DFT results

| Crystal | Symmetry | Theory | ΔE_f [eV atom⁻¹] | experiment |
|---|---|---|---|---|
| Ca₄O₂Si | I4/mmm, no. 139 | r2SCAN meta-GGA | -1.96 | - |
| AlAu | I4₁/amd, no. 141 | r2SCAN meta-GGA | -0.38 | AlAu (phase not stated): formation enthalpy -18.5 kcal/mol (298 K) |
| Mg₃P₄Y₂ | R-3m, no. 166 | r²SCAN+rVV10 | -1.20 | - |
| B₈ScZr₃ | P6/mmm, no. 191 | r2SCAN meta-GGA | -1.03 | - |
| LiScSn | F-43m | r2SCAN meta-GGA | -0.46 | - |
| Ge₇Rb₇SiTe₁₂Tl | R3, no. 146 | r²SCAN+rVV10 | -0.49 | - |
| NbO₄Os | Pca2₁, no. 29 | r2SCAN meta-GGA | -2.01 | - |
| cuprous ferrite | R3c, no. 161 | r²SCAN+U | -1.10 | CuFeO2 (R-3m): formation enthalpy -127.3 kcal/mol (single crystal, 298 K) |
| NiWSiO6 | P2 | r²SCAN+U | -2.30 | - |
| W3O5 | P-1 | r2SCAN meta-GGA | -1.87 | - |
| O₆SbSn₂ | Cc, no. 9 | r²SCAN+rVV10 | -1.80 | - |
| BGaMo | Cmmm, no. 65 | r2SCAN meta-GGA | -0.29 | - |